Computed values

At the GGA-PBEsol level, GaLaSe$_{2}$ (Pmn2$_{1}$) (remark: without LO-TO splitting) shows a highest zone-center phonon frequency of 226 cm⁻¹.
At the Stillinger-Weber (force field) level, ordered Hg$_{0.25}$Zn$_{0.75}$S$_{0.25}$Te$_{0.75}$ (P3m1) shows a shear modulus (Hill average) of 22.00 GPa, a Young's modulus (Hill average) of 59.18 GPa, an elastic constant C11 of 95.03 GPa, an elastic constant C12 of 52.06 GPa, an elastic constant C13 of 45.01 GPa and an elastic constant C33 of 97.51 GPa.